Calculated properties

According to r²SCAN, a neutral silver-on-tellurium antisite defect (Ag_{Te}) (site 2 of 2) in monoclinic Ag₅BiTe₆ [C2/m] (vs. pure elements, 36 atoms/cell) has an E_f of 0.57 eV. At the GGA-PBEsol level, a neutral fluorine vacancy defect (v_{F}) in rhombohedral F₆GaNb [R3̄] (vs. pure elements, 32 atoms/cell) shows an E_f of 4.50 eV. According to r2SCAN+SOC, a neutral Y-on-Ca antisite in CaYSc2Se4 [P2/m] (32-atom cell, from the pure elements) (remark: doubtful: it includes the strain energy of another functional's geometry) has an E_f of 0.47 eV. At the HSE06+D3(BJ) level, a neutral selenium vacancy defect (v_{Se}) in trigonal Ga₂In₂SeTe₃ [P3m1] (vs. pure elements, 32 atoms/cell) (remark: doubtful: it includes the strain energy of another functional's geometry) shows an E_f of 2.64 eV. According to rVV10, a neutral Ag vacancy (site 3 of 3) in Ba2Ag4SnGe3 [P-4m2] (40-atom cell, from the pure elements) (remark: doubtful: it includes the strain energy of another functional's geometry) has an E_f of 0.55 eV. According to HSE, a neutral tungsten-on-selenium antisite defect (W_{Se}) (site 1 of 3) in orthorhombic Mo₃Se₆Te₂W [Imm2] (vs. pure elements, 24 atoms/cell) (remark: doubtful: it includes the strain energy of another functional's geometry) has an E_f of 6.13 eV. At the r²SCAN level, a neutral O vacancy (site 4 of 4) in HZn2BO4 [P21] (32-atom cell, from the pure elements) shows an E_f of 5.33 eV. At the HSE level, a neutral palladium-on-iron antisite defect (Pd_{Fe}) in tetragonal Fe₂PdRh [P4/mmm] (vs. pure elements, 32 atoms/cell) (remark: doubtful: it includes the strain energy of another functional's geometry) shows an E_f of -0.09 eV. At the MACE-MPA-0 (machine-learned potential) level, a neutral rhodium-on-niobium antisite defect (Rh_{Nb}) (site 1 of 3) in rhombohedral Nb₇Rh [R3̄m] (32-atom simulation cell, Nb-rich chemical potentials) shows an E_f of 0.61 eV. At the PET-OMAD-S (machine-learned potential) level, a neutral Bi-on-Ca antisite (site 1 of 2) in Ca2SnBiO6 [R3] (30-atom cell, from the pure elements) shows an E_f of 3.27 eV. At the AM05 level, a neutral Sc interstitial in Sc3InO2 [Pmmn] (24-atom cell, from the pure elements) (remark: doubtful: it includes the strain energy of another functional's geometry) shows an E_f of 3.43 eV. According to PET-MAD-S 1.6 (machine-learned potential), a neutral interstitial carbon atom (Cᵢ) in hexagonal GaHf₃N₂ [P6₃/mmc] (vs. pure elements, 48 atoms/cell) has an E_f of 1.37 eV. At the r²SCAN level, the neutral lanthanum self-interstitial (Laᵢ) in tetragonal Ge₅La₈Sb [I4̄] (vs. pure elements, 28 atoms/cell) shows an E_f of 1.95 eV. At the mBEEF level, a neutral zinc-on-lithium antisite defect (Zn_{Li}) in tetragonal LiRbSe₂Zn [I4̄m2] (vs. pure elements, 25 atoms/cell) (remark: doubtful: it includes the strain energy of another functional's geometry) shows an E_f of 3.36 eV. According to GGA-PBEsol, a neutral chlorine vacancy defect (v_{Cl}) in tetragonal AgCl₂Li [P4̄m2] (vs. pure elements, 32 atoms/cell) has an E_f of 3.27 eV. According to GGA-PBEsol, a neutral monovacancy (v_{Ru}) in hcp Ru (vs. pure elements, 36 atoms/cell) has an E_f of 3.06 eV. At the vdW-DF3-opt1 level, a neutral H interstitial in Li2PdBr6 [P-31m] (27-atom cell, from the pure elements) (remark: doubtful) shows an E_f of 0.20 eV. At the PET-OMat-S (machine-learned potential) level, the neutral scandium self-interstitial (Scᵢ) in monoclinic Hf₃ScTe₈ [C2/m] (vs. pure elements, 24 atoms/cell) (remark: doubtful: it includes the strain energy of another functional's geometry) shows an E_f of -2.23 eV. According to r2SCAN+SOC, a neutral titanium vacancy defect (v_{Ti}) (next to 4 Ge, 6 Si and 4 Ta) in monoclinic Ge₃Si₅Ta₂Ti₂ [C2] (vs. pure elements, 24 atoms/cell) (remark: doubtful: it includes the strain energy of another functional's geometry) has an E_f of 3.55 eV. At the MACE-MPA-0 (machine-learned potential) level, a neutral indium vacancy defect (v_{In}) (site 1 of 6) in rhombohedral AlAs₄In₆Sb₃ [R3m] (vs. pure elements, 42 atoms/cell) shows an E_f of 1.18 eV. At the MS1 level, a neutral indium vacancy defect (v_{In}) (site 5 of 5) in monoclinic GaIn₅PSb₅ [Cm] (vs. pure elements, 36 atoms/cell) (remark: doubtful: it includes the strain energy of another functional's geometry) shows an E_f of 2.23 eV. According to r²SCAN, a neutral manganese-on-cobalt antisite defect (Mn_{Co}) (site 4 of 5) in monoclinic B₄Co₅FeMn₂ [Cm] (vs. pure elements, 36 atoms/cell) (remark: doubtful) has an E_f of 0.37 eV. According to r²SCAN, a neutral strontium vacancy defect (v_{Sr}) in cubic Rh₅Sr₈ [Pm3̄m] (26-atom simulation cell, Sr-rich chemical potentials) has an E_f of 1.68 eV. According to r²SCAN, a neutral Ga vacancy in CuGaBr4 [I-4] (30-atom cell, from the pure elements) has an E_f of 4.42 eV.